MnInZrTe3 (Cmcm, no. 63) was studied in r2SCAN+rVV10, where its theoretical bandgap equals 0.00 eV.
CaMnIn2Cl6 (R-3) was studied in HSE06, where its theoretical bandgap equals 4.39 eV.
Ni3Mn3S8 (R-3m, no. 166) was studied in HSE06, where its theoretical bandgap equals 0.00 eV.
Ni5InP (P4/mmm, no. 123) was studied in HSE06, where its theoretical bandgap equals 0.00 eV.